Computed values

Calculations on Ni2CaSi (P63/mmc) (structure optimized with r2SCAN) with HSE06 yield a resistivity–mean free path product for transport along a, constant-λ approximation of 7.79 ×10⁻¹⁶ Ω m², a resistivity–mean free path product for transport along c, constant-λ approximation of 30.1 ×10⁻¹⁶ Ω m² and a resistivity times electron mean free path (same λ for all states, from the directional mean of the conductivity) of 10.3 ×10⁻¹⁶ Ω m².
With r2SCAN+rVV10//rev-vdW-DF2, we obtain for the surface reaction CH3C(O)2CHC(CH3)O(ads) + O(ads) → CH3C(O)2CHC(CH2)O(ads) + OH(ads) on Ru(10-15) (remark: not checked against measurements) a ΔE_rxn (species adsorbed separately) of -0.37 eV.
With r2SCAN-D4//ωB97X-D3(BJ), we obtain for the dissociative (e,2e) reaction of gas-phase NbF2Cl leading to neutral NbF2 and the Cl⁺ ion (remark: not checked against measurements) a thermodynamic energy threshold E_thr at 0 K of 17.46 eV.
With B2GP-PLYP-D3(BJ)//ωB97X-D3(BJ), we obtain for dissociative electron attachment to gas-phase MoBr(CO)4 producing MoBr(CO)3⁻ and CO (remark: not checked against measurements) a thermodynamic energy threshold E_thr at 0 K of -2.59 eV.
With rev-vdW-DF2, we obtain for adsorbed CH2C(CH2)N on Ni/Si-terminated NiSi(111) (remark: the surface itself rearranges) a d_min(C–Si), adsorbate C to surface Si of 1.97 Å, a d_min(N–Si), adsorbate N to surface Si of 1.76 Å, a d_min(N–Ni), adsorbate N to surface Ni of 1.96 Å, a carbon–hydrogen bond length in the adsorbate of 1.10 Å, a d_max(C-C) within the adsorbate of 1.48 Å and a carbon–nitrogen bond length in the adsorbate of 1.31 Å.
Calculations on Co/Cu(111) (single adatom, 1.5% biaxial compression) with r2SCAN+rVV10 (remark: not checked against measurements) yield a surface migration energy by the hopping mechanism, easiest direction of 0.026 eV.
With ωB97X-D3(BJ), we obtain for the gas-phase reaction Al(CH3CH(CH3)O)(CH3)2 + Si(OH)(CH3)(OSiH3)2 → Al(OSi(CH3)(OSiH3)2)(CH3CH(CH3)O)(CH3) + CH4 (second reactant: a molecular model of a silanol beside a methyl; surface modeled: a low-k organosilicate) a bond length r(Al–C) (reactant 1, reacting bond) of 1.95 Å, a Mayer bond order (MBO) of the reactive Al–C bond in the first reactant of 1.08, a Hirshfeld charge of Al in the first reactant of 0.61 e, a second reactant's reacting H–O bond length of 0.96 Å and a Mayer bond order in reactant 2 of the H–O bond involved in the reaction of 0.93.
Calculations on the reaction SiH2CH3* + H* → SiH2* + CH4(g) (elimination from an adsorbed fragment; the group's CH3 leaves with the other site's H) at two bonded surface atoms (Ge-SiH2CH3 and Ge-H) on otherwise hydrogen-covered (110) surface of silicon (1.25 nm² supercell) with RPBE//r2SCAN+rVV10 (remark: not checked against measurements) yield an activation barrier (from the start of the path) of 2.44 eV.
Calculations on an O atom (neighbours Ga at 1.83 Å (which has 4 O), Zn at 1.93 Å (4 O), In at 2.22 Å (6 O)) in amorphous oxide with a metal composition of In:Ga:Zn = 1:1:4 (pristine structure from quench run 4, 1 eV line broadening, absolute energy scale set by the measured peak of ZnO) with r2SCAN with half a core hole (remark: not checked against measurements; a learned potential made the glass) yield a σ_peak (O K-edge absorption, 1st of 2 peaks) of 1.08 Mb and a cross section at the 2nd of 2 maxima in the O K-edge NEXAFS of 0.99 Mb.
Calculations on a substrate-free TiO2 film (tetragonal rutile, P42/mnm) with (101) orientation and 7 layers of cations (bare surfaces) with r2SCAN+rVV10 (remark: not checked against measurements) yield a mean nearest-neighbor cation–anion distance in cation layer 1 from the surface (two-face average) of 1.878 Å, a mean nearest-neighbor cation–anion distance in cation layer 2 from the surface (two-face average) of 1.945 Å, a mean nearest-neighbor cation–anion distance in cation layer 3 from the surface (two-face average) of 1.953 Å and a mean nearest-neighbor cation–anion distance in cation layer 4 from the surface (two-face average) of 1.951 Å.
Calculations on one Ru atom on a free-standing trigonal-prismatic (1H) WS2 monolayer missing two adjacent S atoms from its upper face with r2SCAN+rVV10 (remark: this method missed its lab check) yield an E_ads at the most favorable site, referenced to the isolated atom, positive for binding of 5.11 eV, an energy of the transition state for crossing the sheet, with the free atom as zero of -1.47 eV, a formation energy at the most stable site, referenced to bulk Ru of 1.56 eV, an energy relative to bulk Ru at the transition state for passing through of 5.20 eV, a lowest-energy-site energy with respect to an adatom on the pristine monolayer of -2.59 eV and a saddle-point energy for permeation through the sheet, relative to an adatom on the pristine sheet of 1.06 eV.
Calculations on the first intermediate in the aqueous cleavage of the Si-N bond of Si(OH)3-N(SiH3)2 (a cluster model of silicon nitride) by HF with acetic acid (3 further explicit waters, etchant at 1 mol/L, its parts already together, associative path; at this point: adduct) with B3LYP-D4/C-PCM yield a Si–N distance to the leaving group of 1.754 Å, a new Si–F bond length of 1.756 Å and an entering group–reaction centre–leaving group bond angle of 90 degrees.
Calculations on gaseous HfMe3 (name: trimethylhafnium) with ωB97M-V without VV10//ωB97X-D3(BJ) yield a magnitude of the dipole moment of 0.54 D.
Calculations on Ag substituting for Sn in free-standing monolayer SnO with HSE06 (remark: such sites, shapes and spins missed their lab check) yield a M_tot (spin only, q = +2) of 1 Bohr magnetons, a distance from Ag to the nearest O atom, charge state q = +2 of 2.34 Å, a Bader charge of the Ag atom in charge state +2 of 0.51 e, a M_tot (spin only, q = +1) of 0.0 Bohr magnetons, a distance from Ag to the nearest O atom, charge state q = +1 of 2.38 Å and a Bader charge of the Ag atom in charge state +1 of 0.50 e.
With r²SCAN, we obtain for O in an interstitial position in TiSi2 (Fddd) (another low-energy configuration, O with 2 neighboring Si, 1.26 Å from the closest Si site of the perfect crystal) a net Bader charge of oxygen of -1.73 e and an O Bader volume of 10.3 Å3.
With r2SCAN+rVV10, we obtain for Co on Te's site in free-standing monolayer 2H-MoTe2 (remark: such values missed their lab check) a donor level (1+/0) above E_v of 0.09 eV, a donor ionization energy (1+/0) of 1.08 eV, a (+1/0) charge transition level relative to the vacuum level of -4.98 eV, an acceptor ionization energy (0/1-) of 0.94 eV, an acceptor level (0/1-) below E_c of 0.23 eV and a (0/-1) charge transition level relative to the vacuum level of -4.13 eV.